{"compound": "fluorinated monoclinic HfO2(001), with 7.6 bridging F per nm²", "system": "N atom (bonded to H and 2 C, and to Hf of the surface; donating an H bond to O) of intact adsorbed HNMe2, coverage 0.95 per nm²", "method": "r2SCAN ΔSCF on r2SCAN+rVV10 geometries", "remark": "its lab check passed, but had no case like this; one of several forms of this termination; the surface is metastable, as it has a lower form", "core-level N 1s binding energy (from the vacuum level of the adsorbate-free surface, calibrated to one measured line) [eV]": 405.60}
{"compound": "rhombohedral InGaZnO4 (R3m) with V substituting for 11.1% of the In (1.4×10²¹ dopants per cm³)", "system": "Ga/Zn layer-ordered crystal, charge-neutral dopants repeated periodically, cell at the pristine-host r2SCAN lattice, dopant site symmetry m (Cs)", "method": "r2SCAN meta-GGA", "remark": "not checked against measurements; the cell's shape limits the site symmetry; another form is close in energy, and other methods may prefer it; the relaxation didn't fully converge", "mean nearest-neighbor distance of V [Å]": 2.078, "shortest nearest-neighbor distance of V [Å]": 2.067, "longest nearest-neighbor distance of V [Å]": 2.093, "displacement of V from the lattice site [Å]": 0.02, "mean nearest-neighbor distance of the replaced atom in the undoped host [Å]": 2.188}
{"compound": "amorphous In-Ga-Zn oxide (In:Ga:Zn = 3:2:1)", "system": "In atom (bonded to 5 O; to 6 O without the defect; 3.85 Å from the defect) at interstitial H (charge +1; as a hydroxyl; nearest metals Ga at 2.3 Å, Zn at 2.5 Å, Ga at 2.7 Å, In at 2.7 Å and Ga at 3.0 Å)", "method": "r2SCAN meta-GGA", "remark": "not checked against measurements; a learned potential made the glass; without the cell's charged background, about 0.2 eV higher per unit of positive charge; with the core hole its sign may differ", "initial-state In 1s binding-energy shift (relative to its element's mean in the defect-free film) [eV]": 0.02, "initial-state In 1s binding-energy shift (relative to the same atom without the defect) [eV]": 0.12}
{"compound": "amorphous In-Zn oxide (In:Zn = 1:2)", "system": "O atom (bonded to 2 In and 2 Zn; 3.48 Å from the defect) at interstitial H (charge -1; as H on metal; nearest metals Zn at 1.7 Å, Zn at 2.0 Å, In at 2.0 Å, In at 2.8 Å and Zn at 3.3 Å)", "method": "r2SCAN meta-GGA", "remark": "such values missed their lab check; a learned potential made the glass; it may ionize in a larger cell; usually not the lowest form at this charge", "quadrupole coupling C_Q of ¹⁷O [MHz]": 2.33, "field-gradient asymmetry η": 0.53}
{"compound": "zinc blende AlN co-doped with 4.17% Be and 4.17% Sn on the cation sites", "system": "0 GPa, Al44Be2Sn2N48 quasirandom supercell, single configuration", "method": "r2SCAN meta-GGA", "remark": "the same calculation in HSE06 missed its lab check", "calculated band gap (counting any defect levels) [eV]": 3.32}
{"compound": "α-beryllium monoxide", "system": "substitutional lanthanum on the beryllium site, direction-averaged, q = +1, n_def = 1e20 cm⁻³, carrier-phonon scattering not included", "method": "PBEsol (partly with r2SCAN force constants) + T-matrix and Boltzmann transport", "remark": "the same calculation in r2SCAN missed its lab check on dopants that give free carriers; the defect's scattering is probably a little low", "reduction of the lattice thermal conductivity at 300 K [%]": 68, "added thermal resistivity at 300 K [m K/kW]": 5.7}
{"compound": "product complex of the gas-phase ligand exchange Rh(acac)(cod) + BCl3 → Rh(cod)Cl + BCl2OC(CH3)(CHC(CH3)(O))", "system": "singlet; acac: acetylacetonate, cod: 1,5-cyclooctadiene", "method": "PBE0-D3(BJ)//ωB97X-D3(BJ)", "remark": "not checked against measurements", "enthalpy at 298 K relative to the separated reactants [kJ/mol]": -145.8}
{"compound": "the aqueous conversion of [Co(C2O4)(OH)(H2O)3] (octahedral, singlet, ligand bound by 2 carboxyl O) to [Co(C2O4)(OH)(H2O)3] (octahedral, quintet, ligand bound by 2 carboxyl O)", "system": "ligand, in any protonation state: oxalate", "method": "LC-ωPBE-D3(BJ)/SMD//B3LYP-D4 with no outer waters", "remark": "not checked against measurements", "standard Gibbs energy change at 25 °C [kJ/mol]": 28.1}
{"compound": "gas-phase dissociative electron attachment e⁻ + YCp2Br → YCp2 + Br⁻", "method": "ωB97M-V//ωB97X-D3(BJ)", "remark": "not checked against measurements", "thermochemical threshold energy at 0 K [eV]": 1.69}
{"compound": "an N dangling bond (backed by two Si) near the interface of Si3N4 on Si(001)", "system": "1.6 Å into the amorphous Si3N4 from interface 1, total charge 0, reaction: N-H → bare N + H in a nearby bond", "method": "r2SCAN + harmonic transition-state theory", "remark": "one path at one site in one model; the bonds that change differ from those named; only H's modes are counted; no tunnelling; not checked against measurements", "kinetic isotope effect on the forward rate, hydrogen over deuterium (at 125 °C)": 5.8, "kinetic isotope effect on the forward rate, hydrogen over deuterium (at 400 °C)": 2.9}
{"compound": "the intermediate in the aqueous cleavage of the Ti-O bond of Ti(OH)3-OTi(OH)3 (a cluster model of TiO2) by HF", "system": "3 further explicit waters, etchant at 1 mol/L, a path on which the metal first binds the new group; at this point: with the bond whole and a new group other than water on the metal", "method": "B3LYP-D4/C-PCM", "Ti-O distance (bond to the leaving group) [Å]": 1.868, "Ti-F distance (new bond) [Å]": 1.866, "angle between the new bond and the bond to the leaving group [degrees]": 163}
{"compound": "non-crystalline La2Si2O7", "system": "one He atom, lowest-energy solute site in one amorphous cell, centred 2.62 Å from the nearest atom of the solute-free host, minimum solute–host separation r(He–O) = 2.63 Å", "method": "r2SCAN on r2SCAN+rVV10 geometries", "remark": "not checked against measurements; a learned potential made the glass", "solution energy (from the free gas, negative if bound) [eV]": 0.08}
{"compound": "Cl-terminated Si(001)-(2×1) stepped surface whose SB step edges are rebonded", "system": "reaction PH3(g) + Cl* → PH2* + HCl(g) (exchange with a surface group; the two bonds swap partners) at a surface Si atom that is rebonded to a step, slab model with a 4.73 nm² lateral cell", "method": "HSE06-D3(BJ)//r2SCAN+rVV10", "remark": "not checked against measurements; a higher saddle may lie on the way; the saddle covers only a later part of the step; the saddle covers only part of the step", "reverse barrier (from the adsorbed products) [eV]": 0.13}
{"compound": "Al(CH3)3 adsorbed on Mo(321) with an Al precoverage of 5.4 nm⁻²", "system": "slab area 1.11 × 10⁻¹⁴ cm² per cell", "method": "rev-vdW-DF2", "remark": "an adsorbed state may be short-lived; it may split as it lands", "shortest bond from adsorbate Al to surface Mo [Å]": 2.81, "shortest bond from adsorbate Al to surface Al [Å]": 3.09, "shortest bond from adsorbate C to surface Mo [Å]": 2.45, "longest Al-C bond length within the adsorbate [Å]": 2.09}
{"compound": "tetragonal (P42/nmc) ZrO2:Ag with Ag at a cation-site fraction of 6.25% and compensating V_O at an O-site fraction of 4.69%", "system": "0 GPa, Zr30Ag2O61 quasirandom supercell, single configuration", "method": "r2SCAN meta-GGA", "remark": "the same calculation in r2SCAN+rVV10 missed its lab check; the tetragonal cell has distorted in this method", "energy relative to the monoclinic phase [meV per formula unit]": 18.3}
{"compound": "antiferrodistortive strontium titanium trioxide", "system": "substitutional molybdenum on the titanium site, charge +1, spin 1/2, about C1 symmetry, nucleus: O with 1 Ti at 1.91 Å, 1 Mo at 2.02 Å and 2 Sr at 2.71 to 2.74 Å, 2.02 Å from the atom with the most spin", "method": "HSE06 hybrid DFT", "remark": "some of the distortion may be the host's own", "principal ¹⁷O hyperfine value (smallest in size) [MHz]": 5.83, "principal ¹⁷O hyperfine value (middle in size) [MHz]": 6.94, "principal ¹⁷O hyperfine value (largest in size) [MHz]": -7.30, "core-polarization part of the isotropic ¹⁷O hyperfine coupling [MHz]": 2.51}
{"compound": "shorted FeCAP made of (001)-oriented Pca21 Hf0.5Zr0.5O2 and (100)-oriented, oxygen-terminated IrO2 electrodes", "system": "8 cation planes thick, ordered alloy, rutile IrO2 strained to fit the film, abrupt single-domain model, polarization counted from cubic fluorite, with 1 O added for each outermost cation at its top interface, polarized away from the top interface", "method": "RPBE on r2SCAN+rVV10 geometries", "remark": "the same calculation in HSE06 missed its lab check; the film became distorted at an interface", "electron barrier (interface that the polarization points away from) [eV]": 3.46, "electron barrier (interface that the polarization points toward) [eV]": 1.56, "hole barrier (interface that the polarization points away from) [eV]": 0.71, "hole barrier (interface that the polarization points toward) [eV]": 2.60}
{"compound": "a-InZnO (In:Zn = 2:1)", "system": "Zn atom (bonded to 4 O at 1.94 to 2.04 Å), quenched structure 4, no defects", "method": "LAK on r2SCAN geometries", "remark": "such values missed their lab check; a learned potential made the glass", "quadrupole coupling C_Q of ⁶⁷Zn [MHz]": 23.1}
{"compound": "Mo((CH3)3CN)2* on Si-terminated Mo5Si3(110)", "method": "r2SCAN+rVV10//rev-vdW-DF2", "remark": "the same calculation in rev-vdW-DF2 missed its lab check", "formation energy (against Mo(s), CH4(g), NH3(g) and H2(g)) [eV]": 5.02}
{"compound": "α-aluminum(III) oxide", "space_group": "#167", "system": "substitutional mercury on the aluminum site, M_tot = 1 μ_B at q = 0, M_tot = 0 μ_B at q = -1", "method": "DD-r2SCAN", "remark": "such values missed their lab check", "emission width at 0 K (electron capture at charge 0) [eV]": 0.60, "emission width at 0 K (hole capture at charge -1) [eV]": 0.55}
{"compound": "aqueous Si(SiH3)3–Cl + F⁻ reaction (Si–Cl scission, cluster model of Si after halogen etching)", "system": "extra explicit waters: 4, etchant: 1 M, mechanism: associative", "method": "ωB97M-V/SMD//B3LYP-D4", "remark": "this method missed its lab check; rough, as its top isn't a saddle", "Gibbs energy barrier at 25 °C (largest rise from the reactants or any minimum reached first) [kJ/mol]": 27.1, "log10 of the Eyring rate per bond in s⁻¹ (25 °C, 1 mol/L of etchant)": 8.0, "log10 of the second-order Eyring rate constant per bond in L mol⁻¹ s⁻¹ (25 °C, dilute limit)": 8.0}
{"compound": "initially bare NbN(100), after adsorbing 2.6 H per nm²", "system": "removal of one surface atom as NbH(g), 0.78 nm² cell", "method": "rev-vdW-DF2//r2SCAN+rVV10", "remark": "not checked against measurements; an upper bound", "removal energy (at the easiest site found, with any ligands taken from the surface) [eV]": 8.74}
{"compound": "a 4-atom Mn cluster on Ru(0001), with a quarter layer of O in hcp hollows (2×2)", "system": "lowest heaped or upright form", "method": "r2SCAN+rVV10", "remark": "the slab's magnetism may be an artefact", "shortest Mn-Mn distance within the cluster [Å]": 2.56, "shortest distance to a surface O atom [Å]": 1.94, "net Bader charge on the cluster [e]": 1.87, "net Hirshfeld spin moment on the cluster [μB]": 0.5, "adhesion energy against the free cluster frozen in this shape (positive if bound) [eV]": 8.43}
{"compound": "BiSbTe3", "space_group": "#10", "system": "substitutional barium on the antimony site, atomically ordered alloy, growth limit most favourable to defect formation, barium and antimony chemical potentials of -4.34 and -0.33 eV, respectively, measured from the elements", "method": "r2SCAN+rVV10 with HSE06 band edges", "remark": "an unsure finite-size correction; not checked against measurements", "formation energy with Fermi level at valence band top (charge -1) [eV]": 1.14, "formation energy with Fermi level in mid gap [eV]": 0.84}